DFT results

crystal & symmetry & system & functional & remark & DOS near E$_F$ (about ±0.4 eV) [states/eV per atom] \\
\hline
Y2Ni4ZnAs3 & P-4m2 & neutral Ni vacancy (site 3 of 3), 30-atom cell & PBEsol & - & 0.585 \\
CuAl2-type Ta2Ni & I4/mcm & Bi substituting for Ta, 1 in 16 & r2SCAN & - & 0.813 \\
Ta3RuSe8 & Cm & neutral Ta interstitial, 24-atom cell & rVV10 & doubtful: it relaxed to a cell whose proportions differ from the given one's by over 8% & 0.461 \\
Al$_2$In$_2$N$_3$Sb & Pm & Si at the N position (Si$_{\mathrm{N}}$) (site 3 of 6), on 1 of 12 sublattice sites & PBEsol & - & 0.134 \\
In2Ga5GeP2Sb6 & P1 & close pair & HSE06 & - & 0.059 \\
Ca2MgCu4 & I4/mcm & - & LDA & - & 0.474 \\
Pd$_7$Pt$_5$ & Cm & neutral Pt-site vacancy (V$_{\mathrm{Pt}}$) (site 1 of 5), 36 atoms/cell & HSEsol & - & 1.159 \\
LaPd2GaGe & P4/nmm & neutral C interstitial, 30-atom cell & HSE06 & - & 0.479 \\
Ca2Zn7Ga & P-4m2 & Au substituting for Zn (site 2 of 5), 14.3% Au & LDA & - & 0.414 \\
Ag3AsO4 & P-43n & - & r2SCAN & doubtful: the average over energy may be far from the value at the Fermi level itself, and can even change the other way & 0.223 \\
Cu$_2$CaSrP$_2$ & P$\bar{3}$m1 & neutral antisite Ca on the Cu sublattice (Ca$_{\mathrm{Cu}}$), 24 atoms/cell & HSE06 & - & 0.273 \\
SnAg$_2$Mg & P4/mmm & neutral C at an interstitial site (C$_{\mathrm{i}}$), 32 atoms/cell & TM & - & 0.318 \\